DFT results

[r2SCAN+rVV10 with HSE06 band edges] monoclinic LaBi₃Te₆ in #11, tin on the bismuth site (SnBi), site 2e at 0.6 0.25 0.15: charge-state transition level (0/-1) referenced to the VBM = 0.01 eV, charge-state transition level (0/-1) under the CBM = 1.12 eV
[r2SCAN with HSE06 band edges] monoclinic K₆Si₂O₇ in #14, hydrogen interstitial (Hᵢ): charge-state transition level (+1/-1) referenced to the VBM = 3.38 eV, charge-state transition level (+1/-1) under the CBM = 1.87 eV
[HSE] kiddcreekite (Cu₆SnWS₈), hydrogen interstitial (Hᵢ): charge-state transition level (+1/-1) referenced to the VBM = 1.23 eV, charge-state transition level (+1/-1) under the CBM = 0.37 eV
[r2SCAN with HSE06 band edges] 4M-yttrium selenide fluoride, magnesium on the yttrium site (MgY), site 2e at 0.54 0.25 0.37 (remark: further charges may be stable): charge-state transition level (0/-1) referenced to the VBM = 0.39 eV, charge-state transition level (0/-1) under the CBM = 2.67 eV
[r2SCAN+rVV10 with HSE06 band edges] 1T-hafnium disulphide in #164, hydrogen interstitial (Hᵢ): charge-state transition level (+1/-1) referenced to the VBM = 1.67 eV, charge-state transition level (+1/-1) under the CBM = 0.19 eV
[HSE] Be2Sn2As3P in C2, As vacancy, site 2a at 0 0.8 0: charge-state transition level (+1/0) referenced to the VBM = 0.63 eV, charge-state transition level (+1/0) under the CBM = 0.73 eV, charge-state transition level (0/-1) referenced to the VBM = 0.89 eV, charge-state transition level (0/-1) under the CBM = 0.47 eV
[r2SCAN with HSE06 band edges] rhombohedral Zn₅Se₄S in #160, missing selenium atom (VSe), site 3a at 0 0 0.95 (remark: further charges may be stable): charge-state transition level (+2/0) referenced to the VBM = 1.28 eV, charge-state transition level (+2/0) under the CBM = 1.18 eV, charge-state transition level (0/-2) referenced to the VBM = 2.22 eV, charge-state transition level (0/-2) under the CBM = 0.23 eV
[r²SCAN] monoclinic zirconium oxide, scandium-fluorine pair (Sc_{Zr}–Fᵢ) (remark: Sc_Zr–F_i(0) can rearrange into a lower defect; the host may rearrange around Sc_Zr–F_i(0); Sc_Zr–F_i can rearrange into a lower defect): charge-state transition level (0/-2) referenced to the VBM = 0.61 eV
[r2SCAN with HSE06 band edges] wurtz-stannite Li₂CdSiS₄, lithium on the silicon site (LiSi): charge-state transition level (+3/+2) referenced to the VBM = 0.52 eV, charge-state transition level (+3/+2) under the CBM = 3.35 eV, charge-state transition level (+2/+1) referenced to the VBM = 0.70 eV, charge-state transition level (+2/+1) under the CBM = 3.17 eV, charge-state transition level (+1/-1) referenced to the VBM = 1.67 eV, charge-state transition level (+1/-1) under the CBM = 2.19 eV
[r2SCAN with HSE06 band edges] pyrochlore yttrium digermanate, native germanium interstitial (Geᵢ) (remark: further charges may be stable): charge-state transition level (+4/+2) referenced to the VBM = 2.80 eV, charge-state transition level (+4/+2) under the CBM = 2.39 eV, charge-state transition level (+2/0) referenced to the VBM = 4.33 eV, charge-state transition level (+2/0) under the CBM = 0.86 eV
[HSE] aragonite CaCO3 in Pnma, interstitial H: charge-state transition level (+1/-1) referenced to the VBM = 3.74 eV, charge-state transition level (+1/-1) under the CBM = 2.47 eV
[HSE] orthorhombic disodium triselenide in #62, chlorine on the selenium site (ClSe), site 4c at 0.25 0.25 0.84 (remark: further charges may be stable): charge-state transition level (+1/-1) referenced to the VBM = 0.47 eV, charge-state transition level (+1/-1) under the CBM = 0.93 eV